DFT results

With DFT (PBEsol), we obtain for Ag2HgSnSTe3 [Cm] a volume of 30 Å³/atom.
Calculations on At1 Ba2 K1 O6 [R-3] with DFT (PBEsol) yield a mean electron effective mass of 0.73 m_e.
With optB88-vdW, we obtain for the V-Zn compound VZn [P2₁/m] (remark: doubtful) a mean Fermi velocity of 2.243 10⁵ m/s.
Calculations on the Ir-Sn compound Ir₇Sn [Fm-3m] with hybrid DFT (HSE06) yield a density of states within about 0.2 eV of the Fermi level of 0.733 states/eV per atom.
With hybrid DFT (HSE06), we obtain for titanium niobium nitride (Ti₂NbN₃) [Immm] a volume of 10 Å³/atom.
Calculations on ordered Ga₀.₅Al₁.₅NP [Pm] (ε_[001] = +1.5%, uniaxial) with DFT (PBEsol) yield an energy relative to the unstrained cell of 1.644 meV/atom and a uniaxial stress, positive in tension of 2.471 GPa.
With DFT (r2SCAN), we obtain for Ba2CaSe3 [P-3m1] a hole mass (harmonic mean over directions) of 0.545 m_e.
Calculations on CuAgIn4 [P4/mmm] with HSEsol yield a volume of 22 Å³/atom.
With EAM (force field), we obtain for Mo4CuAl3 [P3m1] a volume of 17 Å³/atom.
Calculations on TaNb3AsP3 [Cm] with hybrid DFT (HSE06) yield a density of states within about 0.4 eV of the Fermi level of 0.144 states/eV per atom and an energy of mixing from Nb4AsP3 and Ta4AsP3 in the Cm structure of -0.145 meV/atom.
Calculations on Y2CdCu3 [P4mm] with HSE03+SOC yield a density of states within about 0.2 eV of the Fermi level of 0.270 states/eV per atom.
With DFT (r2SCAN), we obtain for Al3 N1 O3 [R-3m] a volume of 9 Å³/atom.
With hybrid DFT (HSE06), we obtain for ordered Mg₀.₂₅Cd₀.₂₅Zn₀.₅Se₀.₅S₀.₅ [C2] a density of 4.313 g/cm³, a mean distance to the nearest neighbour of 2.430 Å, a lattice constant a of 12.88 Å, a lattice constant b of 5.709 Å, a lattice constant c of 5.718 Å and a β of the conventional cell of 116.3 °.
With SCAN+rVV10, we obtain for the Ta-Pd-Rh-Al compound Ta₂PdRh₃Al₂ [I4mm] a formation energy of -0.9 eV/atom.
Calculations on hafnium tantalum germanide (HfTaGe₄) [C2/m] with HISS yield a volume of 17 Å³/atom.
Calculations on Pd5Sn [C2/m] (+3% biaxial strain in the (010) plane, other dimensions held) with PET-OMat-S (machine-learned potential) yield a lowest optical phonon at the zone centre (negative if imaginary) of 82.20 cm⁻¹.
Calculations on the Pt-Ni compound PtNi₄ [I4/m] (ε_[110] = -4.5%, uniaxial) with DFT (PBEsol) (remark: without LO-TO splitting) yield a highest zone-center phonon frequency of 286 cm-1.
Calculations on Bi1 N1 Y2 [P4/nmm] with hybrid DFT (HSE06) yield a density of states within about 0.2 eV of the Fermi level of 0.039 states/eV per atom.
With DFT (r2SCAN), we obtain for Ge1 Se2 [I4/mcm] (remark: doubtful: differences from other cells or methods may come from unequal k-meshes, smearings or other settings) a lowest optical phonon at the zone centre (negative if imaginary) of -107.7 cm⁻¹.
With r2SCAN+D3(BJ)+SOC, we obtain for S1 Sn1 Te1 [I2₁2₁2₁] (under uniaxial strain of -3% in the [100] direction, other dimensions fixed) an energy relative to the unstrained cell of 3.604 meV/atom and a uniaxial stress, positive in tension of -1.181 GPa.
Calculations on B2Al4N3As3 [P3m1] with optB88-vdW yield a volume of 14 Å³/atom.
With DFT (PBEsol), we obtain for magnesium antimonide (MgSb₂) [Immm] a bulk modulus of 56 GPa.
With r2SCAN+D3(BJ), we obtain for Ag1 Ca1 Cl1 Se1 [R-3m] a mean electron effective mass of 0.38 m_e.
With PET-OMat-S (machine-learned potential), we obtain for TiNb2 [I4/mmm] a volume of 18 Å³/atom.
Calculations on the Mg-Ti-Cu-Zn compound MgTiCuZn [F-43m] with hybrid DFT (HSE06) yield a density of states within about 0.2 eV of the Fermi level of 0.412 states/eV per atom, a mean Fermi velocity of 5.541 10⁵ m/s, a shear modulus (Hill average) of 55.55 GPa, a Young's modulus (Hill average) of 139.7 GPa, an elastic constant C11 of 136.5 GPa and an elastic constant C12 of 75.68 GPa.
Calculations on ilmenite-type MnTiO₃ with DFT (PBEsol) yield a net magnetic moment of 0.0 μB/atom.
Calculations on ordered CdS₀.₂₅Se₀.₂₅Te₀.₅ [R3m] with hybrid DFT (HSE06) (remark: without LO-TO splitting) yield a highest zone-center phonon frequency of 268 cm-1.
Calculations on ordered Hg₀.₂₅Mg₀.₇₅S₀.₅Se₀.₅ [Pmm2] with DFT (PBEsol) yield a formation energy of -1.0 eV/atom.
Calculations on Gd1 O1 Si1 [C2/m] (ε_[11-20] = +2%, uniaxial) with DFT (r2SCAN) yield a highest zone-centre vibration of the computed cell of 492.5 cm⁻¹, a largest spin moment on one atom of 6.907 μB, an energy relative to the unstrained cell of 3.638 meV/atom and a uniaxial stress, positive in tension of 3.262 GPa.
Calculations on gadolinium gallium oxide (Gd₃GaO) [Pm-3m] (ε_[001] = -3.6%, uniaxial) with HSE12s (remark: not the ground state) yield a net magnetic moment of 4.5 μB/atom.
With PET-OMat-S (machine-learned potential), we obtain for the Pt-Ag compound Pt₅Ag [P4/mmm] a volume of 16 Å³/atom.
Calculations on barium indium antimonide (BaInSb) [P3m1] with PET-MAD-S 1.6 (machine-learned potential) yield a bulk modulus of 34 GPa.